Within r2SCAN meta-GGA, Ni8SnGe (C2/m) is found to have a mean distance d_avg of the 11 nearest atoms from the Ni site of 2.538 angstrom.